First-principles data

Within rev-vdW-DF2//r2SCAN+rVV10, the etch step (*Ge)2(*GeH)GeF + HF(g) + HF(g) → (*Ge)2GeF2 + *GeH2 + HF(g) (HF breaking the Ge-Ge dimer bond, with a second HF as the proton's relay) on Ge(100)-(2×1), with one H on each dimer atom (1.28 nm² cell) (remark: r2SCAN+rVV10 missed its lab check on barriers; a higher saddle may lie on the way) is found to have an activation energy from the adsorbed state of 1.47 eV, an E(TS) − E(separated reactants) of 0.59 eV and a backward activation energy E_a,b (adsorbed products as reference) of 1.55 eV.